Computed values

According to r2SCAN, Ir substituting for Ge in stannite Cu2ZnGeSe4 (space group I-42m) (1 in 4) has a lattice constant a of 5.594 Å, a c lattice constant of 11.09 Å, an average bond length at the dopant site (4 nearest neighbors) of 2.382 Å and a relative change in volume per atom of -0.374 %.